First-principles data

Q: What does r²SCAN give for the vanadium tungsten oxide VW<sub>3</sub>O<sub>8</sub> in Immm?
A: The mean separation ⟨d⟩ between tungsten and its 6 closest neighbors is 2.007 Å.